Calculated properties

When Ca2O6RhRu (P21/c) is calculated with DFT-r2SCAN, the mean Bader charge on calcium atoms is 1.60 e, the mean Bader charge on rhodium atoms is 1.45 e, the mean Bader charge on ruthenium atoms is 2.02 e and the mean Bader charge on oxygen atoms is -1.11 e. We ran DFT-r2SCAN on CrFeP (Pnma) and found that its mean Bader charge on chromium atoms is 0.97 e, its mean Bader charge on iron atoms is 0.05 e and its mean Bader charge on phosphorus atoms is -1.02 e. When As2Sr2Zn (Ibam) is calculated with r2SCAN+rVV10, the mean Bader charge on strontium atoms is 1.42 e, the mean Bader charge on zinc atoms is 0.36 e and the mean Bader charge on arsenic atoms is -1.60 e. We ran r2SCAN+rVV10 on Y6NiBi2 (P-62m) and found that its mean Bader charge on yttrium atoms is 1.20 e, its mean Bader charge on nickel atoms is -2.96 e and its mean Bader charge on bismuth atoms is -2.12 e. When CaF6RbZn (Imma) is calculated with DFT-r2SCAN, the mean Bader charge on rubidium atoms is 0.93 e, the mean Bader charge on calcium atoms is 1.70 e, the mean Bader charge on zinc atoms is 1.72 e and the mean Bader charge on fluorine atoms is -0.72 e. When CuZnSi2O6 (C2/c) is calculated with r2SCAN+U, the mean Bader charge on copper atoms is 1.32 e, the mean Bader charge on zinc atoms is 1.37 e, the mean Bader charge on silicon atoms is 3.33 e and the mean Bader charge on oxygen atoms is -1.56 e. When InPd8Se2 (Cm) is calculated with DFT-r2SCAN, the mean Bader charge on palladium atoms is -0.08 e, the mean Bader charge on indium atoms is 0.81 e and the mean Bader charge on selenium atoms is -0.09 e. We ran r2SCAN+U on Cl2I4PuRb2 (C2/m) and found that its mean Bader charge on rubidium atoms is 0.87 e, its mean Bader charge on plutonium atoms is 2.01 e, its mean Bader charge on iodine atoms is -0.60 e and its mean Bader charge on chlorine atoms is -0.69 e. When Pd2PtAg (Cmmm) is calculated with DFT-r2SCAN, the mean Bader charge on palladium atoms is 0.02 e, the mean Bader charge on platinum atoms is -0.23 e and the mean Bader charge on silver atoms is 0.20 e. We ran DFT-r2SCAN on MgP6Pt4 (C2/c) and found that its mean Bader charge on magnesium atoms is 1.65 e, its mean Bader charge on platinum atoms is -0.50 e and its mean Bader charge on phosphorus atoms is 0.06 e. We ran DFT-r2SCAN on Cu2La3Pt2Si4 (Immm) and found that its mean Bader charge on lanthanum atoms is 1.53 e, its mean Bader charge on platinum atoms is -1.26 e, its mean Bader charge on copper atoms is -0.59 e and its mean Bader charge on silicon atoms is -0.22 e. We ran DFT-r2SCAN on CoGa2Sc6 (P-62m) and found that its mean Bader charge on scandium atoms is 1.26 e, its mean Bader charge on cobalt atoms is -3.08 e and its mean Bader charge on gallium atoms is -2.25 e. When LiSbTeO6 (P-31c) is calculated with DFT-r2SCAN, the mean Bader charge on lithium atoms is 0.93 e, the mean Bader charge on antimony atoms is 3.05 e, the mean Bader charge on tellurium atoms is 3.40 e and the mean Bader charge on oxygen atoms is -1.23 e. When Mn2O9RhSr3 (P-3m1) is calculated with r2SCAN+U, the mean Bader charge on strontium atoms is 1.63 e, the mean Bader charge on manganese atoms is 1.99 e, the mean Bader charge on rhodium atoms is 1.70 e and the mean Bader charge on oxygen atoms is -1.17 e. When Bi3NbO9Zr (P21) is calculated with DFT-r2SCAN, the mean Bader charge on bismuth atoms is 1.98 e, the mean Bader charge on zirconium atoms is 2.66 e, the mean Bader charge on niobium atoms is 2.83 e and the mean Bader charge on oxygen atoms is -1.27 e. When Ge4Ni (I4/mmm) is calculated with DFT-r2SCAN, the mean Bader charge on nickel atoms is -0.22 e and the mean Bader charge on germanium atoms is 0.06 e. When MgSbSn (P21/m) is calculated with r2SCAN+rVV10, the mean Bader charge on magnesium atoms is 1.55 e, the mean Bader charge on tin atoms is 0.05 e and the mean Bader charge on antimony atoms is -1.60 e. We ran DFT-r2SCAN on NaInCr4S8 (F-43m) and found that its mean Bader charge on sodium atoms is 0.83 e, its mean Bader charge on indium atoms is 1.35 e, its mean Bader charge on chromium atoms is 1.42 e and its mean Bader charge on sulfur atoms is -0.98 e. When Ga2La2Si (C2/m) is calculated with DFT-r2SCAN, the mean Bader charge on lanthanum atoms is 1.33 e, the mean Bader charge on gallium atoms is -0.83 e and the mean Bader charge on silicon atoms is -1.01 e. When AuLa3Zn (Cmcm) is calculated with DFT-r2SCAN, the mean Bader charge on lanthanum atoms is 0.97 e, the mean Bader charge on gold atoms is -1.76 e and the mean Bader charge on zinc atoms is -1.15 e. When Bi2CaNa2Zn (Pmc21) is calculated with r2SCAN+rVV10, the mean Bader charge on sodium atoms is 0.80 e, the mean Bader charge on calcium atoms is 1.39 e, the mean Bader charge on zinc atoms is 0.08 e and the mean Bader charge on bismuth atoms is -1.53 e. We ran DFT-r2SCAN on Al18Mg3V2 (Fd-3m) and found that its mean Bader charge on magnesium atoms is 1.51 e, its mean Bader charge on vanadium atoms is -0.27 e and its mean Bader charge on aluminum atoms is -0.22 e. We ran r2SCAN+rVV10 on C19H12O2S (P-1) and found that its mean Bader charge on carbon atoms is 0.07 e, its mean Bader charge on hydrogen atoms is 0.07 e, its mean Bader charge on oxygen atoms is -1.20 e and its mean Bader charge on sulfur atoms is 0.25 e. We ran DFT-r2SCAN on Sc3Co2Ru (P4/mmm) and found that its mean Bader charge on scandium atoms is 1.44 e, its mean Bader charge on cobalt atoms is -1.34 e and its mean Bader charge on ruthenium atoms is -1.63 e. We ran r2SCAN+rVV10 on CsNaPdSb2 (Cmcm) and found that its mean Bader charge on cesium atoms is 0.69 e, its mean Bader charge on sodium atoms is 0.83 e, its mean Bader charge on palladium atoms is -0.56 e and its mean Bader charge on antimony atoms is -0.48 e. When Cl8Ge3Sn (P1) is calculated with r2SCAN+rVV10, the mean Bader charge on tin atoms is 1.34 e, the mean Bader charge on germanium atoms is 1.17 e and the mean Bader charge on chlorine atoms is -0.61 e. We ran DFT-r2SCAN on CaInPd4Zn2 (R-3m) and found that its mean Bader charge on calcium atoms is 1.32 e, its mean Bader charge on palladium atoms is -0.65 e, its mean Bader charge on zinc atoms is 0.29 e and its mean Bader charge on indium atoms is 0.69 e. We ran DFT-r2SCAN on Ba2Sr8Zn (C2/m) and found that its mean Bader charge on barium atoms is 0.52 e, its mean Bader charge on strontium atoms is 0.17 e and its mean Bader charge on zinc atoms is -2.43 e. When GeInLa3 (Fmmm) is calculated with DFT-r2SCAN, the mean Bader charge on lanthanum atoms is 1.09 e, the mean Bader charge on indium atoms is -1.51 e and the mean Bader charge on germanium atoms is -1.75 e. We ran DFT-r2SCAN on Al5Fe6V (C2/m) and found that its mean Bader charge on vanadium atoms is 0.93 e, its mean Bader charge on iron atoms is -1.51 e and its mean Bader charge on aluminum atoms is 1.63 e. We ran r2SCAN+rVV10 on Cd3Cl8Mg (R-3m) and found that its mean Bader charge on magnesium atoms is 1.74 e, its mean Bader charge on cadmium atoms is 1.21 e and its mean Bader charge on chlorine atoms is -0.67 e. We ran r2SCAN+rVV10 on C13H8ClCuN5O (P21/m) and found that its mean Bader charge on copper atoms is 1.06 e, its mean Bader charge on carbon atoms is 0.49 e, its mean Bader charge on oxygen atoms is -1.24 e, its mean Bader charge on nitrogen atoms is -1.29 e, its mean Bader charge on hydrogen atoms is 0.12 e and its mean Bader charge on chlorine atoms is -0.65 e.